First-principles data

DFT-PBEsol gives TaInO₄ (Cmmm) a length of lattice vector a of 6.761 Å, a b-axis length of 6.991 Å and a c-axis lattice parameter of 3.135 Å. DFT-r2SCAN gives an Al-for-Ge substitution in Ca₂GeO₄ (Fddd) (site fraction 1/6) a length of lattice vector a of 6.300 Å, a b-axis length of 10.12 Å, a c-axis lattice parameter of 12.22 Å, an average distance from the dopant site to its 4 nearest neighbors of 1.757 Å and a ΔV_atom/V_atom of -0.098 %.